DFT results

| crystal | symmetry | case | theory | remark | result |
|---|---|---|---|---|---|
| Fe2MnLa3C6 | Amm2 | double counting: fixed, bands: r2scan, kelvin: 600 | r2SCAN+DMFT at 600 K with a fixed double counting, paramagnetic | - | DMFT bandgap Eg in the PM phase 0.0 eV; largest unscreened (instantaneous) local moment along one axis within DMFT 2.51 μ_B |
| Cr2GeB | P6_3/mmc | double counting: fixed, bands: pbesol, kelvin: 600 | PBEsol+DMFT at 600 K with a fixed double counting, paramagnetic | - | DMFT bandgap Eg in the PM phase 0.0 eV; effective mass enhancement from dynamical mean-field theory 1.46; Sommerfeld constant per formula unit calculated within DMFT 11.0 mJ/(mol K²); maximum single-axis long-lived local moment of the paramagnetic phase from DMFT 0.44 μ_B; largest unscreened (instantaneous) local moment along one axis within DMFT 1.99 μ_B |
| Ni4CoAc | Cmmm | double counting: fixed, bands: r2scan, kelvin: 600 | r2SCAN+DMFT at 600 K with a fixed double counting, paramagnetic | - | DMFT bandgap Eg in the PM phase 0.0 eV; maximum single-axis long-lived local moment of the paramagnetic phase from DMFT 0.68 μ_B; largest unscreened (instantaneous) local moment along one axis within DMFT 1.51 μ_B |
| AlRuMnHf3O | F-43m | double counting: fixed, bands: pbesol, kelvin: 600 | PBEsol+DMFT at 600 K with a fixed double counting, paramagnetic | - | DMFT bandgap Eg in the PM phase 0.0 eV; effective mass enhancement from dynamical mean-field theory 2.18; Sommerfeld constant per formula unit calculated within DMFT 36.1 mJ/(mol K²); DMFT local moment m_loc on long timescales 1.79 μ_B; DMFT local moment μ_loc (instantaneous) 2.64 μ_B |
| Zn2Fe8Nb2Sc3 | I-4 | double counting: fixed, bands: r2scan, kelvin: 600 | r2SCAN+DMFT at 600 K with a fixed double counting, paramagnetic | - | DMFT bandgap Eg in the PM phase 0.0 eV; maximum single-axis long-lived local moment of the paramagnetic phase from DMFT 0.69 μ_B; largest unscreened (instantaneous) local moment along one axis within DMFT 1.94 μ_B |
| VTiAs2 | P2_1/m | double counting: fixed, bands: pbesol, kelvin: 600 | PBEsol+DMFT at 600 K with a fixed double counting, paramagnetic | - | DMFT bandgap Eg in the PM phase 0.0 eV; effective mass enhancement from dynamical mean-field theory 1.43; Sommerfeld constant per formula unit calculated within DMFT 14.8 mJ/(mol K²); maximum single-axis long-lived local moment of the paramagnetic phase from DMFT 0.50 μ_B; largest unscreened (instantaneous) local moment along one axis within DMFT 1.96 μ_B |
| FeMn3Ta2 | Amm2 | - | PBEsol+DMFT at 600 K with a fixed double counting, paramagnetic | - | DMFT bandgap Eg in the PM phase 0.0 eV; effective mass enhancement from dynamical mean-field theory 1.79; Sommerfeld constant per formula unit calculated within DMFT 51.2 mJ/(mol K²); largest unscreened (instantaneous) local moment along one axis within DMFT 2.32 μ_B; maximum single-axis long-lived local moment of the paramagnetic phase from DMFT 1.13 μ_B |
| Ga3CrV5N3 | P31m | double counting: following, bands: r2scan, kelvin: 600 | r2SCAN+DMFT at 600 K, paramagnetic | - | DMFT bandgap Eg in the PM phase 0.0 eV; DMFT local moment m_loc on long timescales 1.51 μ_B; DMFT local moment μ_loc (instantaneous) 2.45 μ_B |
| CoSmSi | P4/nmm | double counting: fixed, bands: r2scan, kelvin: 600 | r2SCAN+DMFT at 600 K with a fixed double counting, paramagnetic | 4f levels left out; 4f moments left out | DMFT bandgap Eg in the PM phase 0.0 eV; largest unscreened (instantaneous) local moment along one axis within DMFT 1.38 μ_B |
| TaTi5Ni3La3Ca9N18 | Fmm2 | double counting: fixed, bands: pbesol, kelvin: 600 | PBEsol+DMFT at 600 K with a fixed double counting, paramagnetic | - | DMFT bandgap Eg in the PM phase 0.0 eV; effective mass enhancement from dynamical mean-field theory 3.23; Sommerfeld constant per formula unit calculated within DMFT 163.9 mJ/(mol K²); maximum single-axis long-lived local moment of the paramagnetic phase from DMFT 0.64 μ_B; largest unscreened (instantaneous) local moment along one axis within DMFT 1.12 μ_B |
| Ni3Co3C | P-31m | - | PBEsol+DMFT at 600 K with a fixed double counting, paramagnetic | - | DMFT bandgap Eg in the PM phase 0.0 eV; effective mass enhancement from dynamical mean-field theory 2.26; Sommerfeld constant per formula unit calculated within DMFT 59.5 mJ/(mol K²); largest unscreened (instantaneous) local moment along one axis within DMFT 1.66 μ_B; maximum single-axis long-lived local moment of the paramagnetic phase from DMFT 0.87 μ_B |
| AlMnNbLi | F-43m | double counting: fixed, bands: r2scan, kelvin: 600 | r2SCAN+DMFT at 600 K with a fixed double counting, paramagnetic | - | DMFT bandgap Eg in the PM phase 0.0 eV; maximum single-axis long-lived local moment of the paramagnetic phase from DMFT 0.70 μ_B; largest unscreened (instantaneous) local moment along one axis within DMFT 2.00 μ_B |
| Ni4Co3 | I4/mmm | double counting: fixed, bands: r2scan, kelvin: 600 | r2SCAN+DMFT at 600 K with a fixed double counting, paramagnetic | - | DMFT bandgap Eg in the PM phase 0.0 eV; maximum single-axis long-lived local moment of the paramagnetic phase from DMFT 0.86 μ_B; largest unscreened (instantaneous) local moment along one axis within DMFT 1.60 μ_B |
| NiCo3Cr6Si2C2 | Ima2 | - | r2SCAN+DMFT at 600 K with a fixed double counting, paramagnetic | - | DMFT bandgap Eg in the PM phase 0.0 eV; largest unscreened (instantaneous) local moment along one axis within DMFT 2.09 μ_B; maximum single-axis long-lived local moment of the paramagnetic phase from DMFT 0.66 μ_B |
| Ru2CoFeAs8 | P2/m | double counting: fixed, bands: pbesol, kelvin: 600 | PBEsol+DMFT at 600 K with a fixed double counting, paramagnetic | - | DMFT bandgap Eg in the PM phase 0.0 eV; effective mass enhancement from dynamical mean-field theory 2.12; Sommerfeld constant per formula unit calculated within DMFT 30.4 mJ/(mol K²); maximum single-axis long-lived local moment of the paramagnetic phase from DMFT 0.58 μ_B; largest unscreened (instantaneous) local moment along one axis within DMFT 1.69 μ_B |
| Ir5Mn3Nb | R3 | double counting: fixed, kelvin: 600 | r2SCAN+DMFT at 600 K with a fixed double counting, paramagnetic | - | DMFT bandgap Eg in the PM phase 0.0 eV; largest unscreened (instantaneous) local moment along one axis within DMFT 3.19 μ_B |